Within rev-vdW-DF2, AlCl2F adsorbed on Al-terminated D023-ZrAl3(110) is found to have a shortest Al_ads–Al_surf distance of 2.77 Å, a shortest Al–Zr bond length between adsorbate and surface of 2.80 Å, a shortest Cl–Al bond length between adsorbate and surface of 2.56 Å, a shortest F–Al bond length between adsorbate and surface of 1.89 Å, a d_max(Al-Cl) within the adsorbate of 2.26 Å and a d(Al–F) in the adsorbate of 1.84 Å.
Within rev-vdW-DF2, AlCl3 on Al/Ir-terminated IrAl(110) with 3.9 preadsorbed Al atoms/nm² (1.02 nm² cell) (remark: it may split as it lands) is found to have a shortest Al_ads–Al_surf distance of 2.59 Å, a shortest Cl–Al bond length between adsorbate and surface of 2.22 Å and a d_max(Al-Cl) within the adsorbate of 2.51 Å.
Al(CH3) on the Al-terminated (110) surface of Al3Ti precovered with 10.7 C/nm² (1.4 nm² cell) was studied in rev-vdW-DF2 (remark: the surface itself rearranges; the layer has a lower arrangement that the search missed; may include a further rebuilding of the surface), where its shortest Al_ads–Al_surf distance equals 2.59 Å, its shortest Al–Ti bond length between adsorbate and surface equals 2.76 Å, its d(Al–C) in the adsorbate equals 1.96 Å and its d(C–H) in the adsorbate equals 1.10 Å.
AlH(CH3) adsorbed on Al-terminated NiAl(100) was studied in rev-vdW-DF2, where its shortest Al_ads–Al_surf distance equals 2.71 Å, its shortest H–Al bond length between adsorbate and surface equals 1.69 Å, its d(Al–C) in the adsorbate equals 1.97 Å, its d(C–H) in the adsorbate equals 1.10 Å and its d(Al–H) in the adsorbate equals 1.80 Å.